Computed values

TiPt4Al (Cmmm), +3% biaxial strain in the (001) plane, other dimensions held | r²SCAN | ⟨dNN⟩ 2.640 Å | minimum distance from Pt to its nearest neighbors 2.618 Å | longest Pt bond length in the first coordination shell 3.154 Å
LaWO4 (Cmmm, no. 65) | PBEsol+U | mean atomic volume 14 Å³/atom
In4Al3P4As3 (R3m) | rVV10 | theoretical bandgap energy 0.6 eV
RbLiTeI6 (P312, no. 149) | PBEsol+D3 (remark: doubtful: it relaxed to a cell whose proportions differ from the given one's by over 8%) | ΔHf -1.1 eV atom⁻¹
vacancy-ordered double perovskite Cs2TeCl6 (Fm-3m) | HSE | theoretical smallest direct gap 3.606 eV
SiTiN2O (I4mm, no. 107) | r²SCAN | mean atomic volume 12 Å³/atom
MgLaNS (P4/mmm, no. 123) | WC (remark: doubtful: the gap is so narrow that the bands may be inverted) | effective mass of electrons 0.28 m_0
SrCaMgAsBi (Cmc2_1, no. 36), on the lattice of SrCaMgAsSb | r²SCAN | ⟨dNN⟩ 2.861 Å | average distance from the Bi site to its 8 nearest neighbors 3.223 Å
ordered In0.5Al0.5P0.75As0.25 (P-4m2, no. 115), -1.5% uniaxial strain along [110] | r²SCAN (remark: without LO-TO splitting) | top zone-centre optical mode 425 1/cm
ordered In0.75Al0.25As0.5Sb0.5 (P3m1, no. 156), -2% uniaxial strain along [0001] | PET-OMAD-S (machine-learned potential) (remark: without LO-TO splitting) | top zone-centre optical mode 339 1/cm
NiAs-type aluminum arsenide (P6_3/mmc, no. 194), -1% uniaxial strain along [0001] | LDA | near-Fermi-level density of states (DOS, window half-width ≈ 0.2 eV) 0.178 states/eV per atom | average band velocity magnitude at EF 7.249 10⁵ m/s | E_strained − E_unstrained 0.425 meV atom⁻¹ | uniaxial stress (+ tensile, − compressive) -1.224 GPa
TaZnGaAl (I-4m2) | SCAN | near-Fermi-level density of states (DOS, window half-width ≈ 0.2 eV) 0.311 states/eV per atom | average band velocity magnitude at EF 6.112 10⁵ m/s
HgF (mercury(I) fluoride) (I4/mmm, no. 139) | AFQMC | crystal binding energy relative to isolated atoms 2.003 eV atom⁻¹
ScTi2PdN (I4/mcm, no. 140) | MS0 | ΔHf -1.2 eV atom⁻¹
BaPdSiGe2 (Fmm2, no. 42) | HSE | near-Fermi-level density of states (DOS, window half-width ≈ 0.4 eV) 0.311 states/eV per atom
NaScIn2Cl6 (R3, no. 146) | DD-PBE0 | theoretical bandgap energy 5.1 eV
AgSn (Pmma, no. 51) | SCAN | near-Fermi-level density of states (DOS, window half-width ≈ 0.2 eV) 0.300 states/eV per atom | average band velocity magnitude at EF 11.37 10⁵ m/s
Al5As2Sb3 (R3m) | SG4 | effective mass of electrons 0.13 m_0
NiGa2Se4 (P-42m) | SCAN+rVV10 | ΔHf -0.5 eV atom⁻¹
Ga2AlN3 (Cmc2_1, no. 36) | GGA-PBEsol | minimum optical phonon frequency ω_min at the Γ point (imaginary modes negative) 151.3 1/cm | direction-averaged lattice contribution to the thermal conductivity at 300 K 112.8 W/(m·K) | average κL at 300 K (isotopically pure) 119.9 W/(m·K)
In4Al3P6As (Cm, no. 8) | r2SCAN+D3(BJ)-ATM (remark: doubtful: it includes the strain energy of another functional's geometry) | ΔHf -0.5 eV atom⁻¹
MgCdHgSe3 (Cm, no. 8) | HLE16 | directionally averaged hole effective mass (harmonic mean) 0.482 m_0
NbRu2 (I4/mmm, no. 139) | r²SCAN | ab-plane ρ × λ 6.973 10⁻¹⁶ Ω m² | ρ0 × λ (∥ c) 16.77 10⁻¹⁶ Ω m²
In3P2As (Pmm2, no. 25) | GGA-PBEsol (remark: without LO-TO splitting) | top zone-centre optical mode 327 1/cm